| Crystal | Symmetry | Case | Theory | Remark | Ionization potential [eV] |
|---|---|---|---|---|---|
| zinc blende aluminum phosphide | F-43m, #216 | (110) surface, 7.7 Å film | DFT (PBEsol) | - | 5.78 |
| R8 silicon | R-3, #148 | (10-11) surface, 15.1 Å film, hydrogen-capped | DFT-LDA | - | 4.25 |
| Ga2TeSe | - | two-dimensional structure | DFT (PBEsol) | doubtful | 5.06 |
| Li3SbO4 (lithium orthoantimonate) | I4/mmm, #139 | (100) surface, 10.4 Å film | HSE06@PBE | - | 7.15 |